crystal & space group & system & method & remark & result & experimental value \\
\hline
tetragonal AlScLa$_{2}$O$_{6}$ & I4/m & (001) in-plane biaxial strain of +3% & PBE & - & orientationally averaged effective hole mass (harmonic average) 3.572 m_e; total energy per atom referenced to zero strain 18.32 meV per atom; mean in-plane stress σ$_{∥}$ (positive = tensile) 7.498 GPa & - \\
monoclinic Mn$_{3}$Nb$_{3}$Li$_{4}$Te$_{2}$O$_{16}$ & Cm & uniaxial strain ∥ [010]: +2.4% & r2SCAN & not the ground state; doubtful & orientationally averaged effective hole mass (harmonic average) 5.527 m_e & - \\
rhombohedral ordered HTa$_{0.5}$Nb$_{0.5}$O$_{3}$ & R3 & - & LDA & - & orientationally averaged effective hole mass (harmonic average) 1.029 m_e & - \\
cubic Li$_{4}$NBr & P$\bar{4}$3m & - & PBEsol & doubtful & orientationally averaged effective hole mass (harmonic average) 2.196 m_e & - \\
trigonal GeBi$_{2}$Sb$_{2}$S$_{7}$ & P3m1 & - & vdW-DF-cx & - & orientationally averaged effective hole mass (harmonic average) 0.385 m_e & - \\
tetragonal Sn$_{3}$HfO$_{8}$ & P$\bar{4}$2m & at 2 GPa & SCAN & - & orientationally averaged effective hole mass (harmonic average) 1.298 m_e & - \\
tetragonal Sn$_{2}$LuCsO$_{6}$ & I$\bar{4}$2m & - & PBE & doubtful & orientationally averaged effective hole mass (harmonic average) 0.817 m_e & - \\
hexagonal InGaO3 & P63/mmc & -2% biaxial strain in the (0001) plane & PBE & - & orientationally averaged effective hole mass (harmonic average) 1.710 m_e & - \\
Ge2STe & Cm & +2.4% uniaxial strain along [100], other dimensions held & PBE & doubtful & orientationally averaged effective hole mass (harmonic average) 0.325 m_e & - \\
monoclinic ordered Si$_{0.5}$Ge$_{2.5}$N$_{4}$ & Pm & (010) in-plane biaxial strain of -0.75% & PBEsol & doubtful & orientationally averaged effective hole mass (harmonic average) 1.526 m_e & - \\
CuI & - & two-dimensional crystal & LDA & doubtful & orientationally averaged effective hole mass (harmonic average) 0.614 m_e & - \\
monoclinic ordered Ba$_{0.5}$Sr$_{0.5}$TiO$_{3}$ & Pm & under biaxial strain of +2.4% in the (100) plane, other dimensions fixed & PBEsol & doubtful & orientationally averaged effective hole mass (harmonic average) 1.258 m_e & - \\
CdY$_{2}$S$_{4}$ thiospinel & - & (001) in-plane biaxial strain of +1% & PBEsol & - & orientationally averaged effective hole mass (harmonic average) 0.551 m_e; total energy per atom referenced to zero strain 1.108 meV per atom; mean in-plane stress σ$_{∥}$ (positive = tensile) 0.722 GPa & - \\
cubic ordered Sr$_{0.5}$Ca$_{0.5}$SnO$_{3}$ & Fm$\bar{3}$m & - & AM05 & doubtful & orientationally averaged effective hole mass (harmonic average) 1.013 m_e & - \\
monoclinic GaInS$_{3}$ & C2/m & - & PBEsol & doubtful: the gap is so narrow that the bands may be inverted & orientationally averaged effective hole mass (harmonic average) 0.172 m_e & - \\
6H-SiC & P63mc & +1.5% biaxial strain in the (0001) plane & r2SCAN & - & orientationally averaged effective hole mass (harmonic average) 0.484 m_e & SiC (6H, P63mc): hole mass = 1 m_e (p-type, Hall measurements) \\